Simulation summary

Q: What does SevenNet-0 (machine-learned potential) give for Hf₇O₁₆Pb₂ [#148]?
A: The bulk modulus is 180 GPa.

Q: What does r2SCAN give for FeAl2B2 [P4/mbm]?
A: The elastic constant C13 is 87.27 GPa, the elastic constant C33 is 365.1 GPa, the elastic constant C44 is 95.77 GPa, the largest spin moment on one atom is 0.468 μB, the Poisson's ratio (Hill average) is 0.224 and the longitudinal speed of sound in a polycrystal is 9.188 km/s.

Q: What does SevenNet-l3i5 (machine-learned potential) give for BrCsO₆Pd [#149]?
A: The bulk modulus is 45 GPa.

Task: estimate the r2SCAN result for Ca₂CrO₄ [#139] (spin polarization neglected).
Answer: density of states within about 0.4 eV of the Fermi level 0.460 states/eV per atom

Task: estimate the r2SCAN result for ScBi2SeS3Cl [Cm] (+0.75% biaxial strain in the (001) plane).
Answer: energy relative to the unstrained cell 0.781 meV/atom and mean in-plane stress, positive in tension 0.742 GPa

Task: estimate the LDA result for KBaAs [F-43m].
Answer: bulk modulus 27 GPa

Q: What does r2SCAN give for Ag₂Mn₂NiO₆ [#146] (remark: doubtful)?
A: The hole mass (harmonic mean over directions) is 5.172 m_e.

Task: estimate the r2SCAN+D3(BJ) result for C₂H₆IN [#61].
Answer: formation energy -0.08 eV per atom